PbGeCTe, two-dimensional (2D) nanosheet; PBE; theoretical band gap: 0.0 eV
Al4TeSe2S [P3m1]; HSE06@PBE; theoretical band gap: 1.3 eV
Ti2NbTaSi4 [Pmmm], +1.6% biaxial strain in the (010) plane, other dimensions held; PBE; theoretical band gap: 0.0 eV
h-ScN [P63/mmc]; HSE06+D3(BJ)-ATM; theoretical band gap: 1.5 eV; vs experimental value: ScN (Fm-3m): band gap 0.9 eV